| compound | symmetry | theory | result |
|---|---|---|---|
| copper nickel sulfide Cu2NiS3 | #9 | r2SCAN meta-GGA | elastic tensor component C44 22.5 GPa; elastic tensor component C55 21.1 GPa; elastic tensor component C66 29.0 GPa; elastic tensor component C15 7.4 GPa; elastic tensor component C25 -10.5 GPa; elastic tensor component C35 1.9 GPa |
| FeRh4CuIn2 intermetallic | #123 | r2SCAN meta-GGA | mean Bader basin volume V_Bader of Fe 10.8 Å³; mean Bader basin volume V_Bader of Rh 17.0 Å³; mean Bader basin volume V_Bader of Cu 11.6 Å³; mean Bader basin volume V_Bader of In 13.9 Å³ |
| Bi5 Ge2 Sr4 | #10 | r2SCAN+rVV10 | Im ε_inter at ħω = 3 eV 7.5; Im ε_inter at ħω = 5 eV 6.2 |
| Ba2RhCu intermetallic | #194 | r2SCAN+rVV10 | reflectivity at 450 nm 47 %; reflectivity at 550 nm 45 %; reflectivity at 633 nm 40 %; reflectivity at 650 nm 40 % |